amorphous Si3N4 with 4.3 NH2 and 4.3 NH per nm², Mo(CO)6 adsorbed on a full inhibitor layer of butylamine (bound by BuNH2 → C4H11N*; 1.7 per nm²), less one molecule per cell,, 1.16 nm² cell / r2SCAN+rVV10 (remark: one patch of a glass that a learned potential made; the slab has a lower form) / shortest adsorbate–surface O–H distance (O of the adsorbate, H of the surface): 2.18 Å / Mo height of the precursor above the pristine layer's top heavy atom: -0.1 Å / sum of the Bader net atomic charges over the adsorbed molecule: -0.04 e